Computed values

Compound	Space group	System	Method	Volumetric strain [%]
tetragonal NbPd2Al	P4/mmm, no. 123	at 2 GPa	r²SCAN	-1.027